DFT results

Crystal & Case & Theory & Remark & C_Q(¹⁷O) [MHz] \\
\hline
InGaZnO4 (amorphous) & O atom (bonded to 2 In and 2 Ga; 2.75 Å from the defect) at an O vacancy holding two H (charge +2; as one H on metal and a hydroxyl; the missing O was bonded to 3 In and 1 Zn; nearest metals In at 2.0 Å, In at 2.3 Å, In at 2.4 Å, Zn at 2.4 Å and Zn at 3.0 Å) & HSE06 on r2SCAN geometries & such values missed their lab check; a learned potential made the glass & 1.93 \\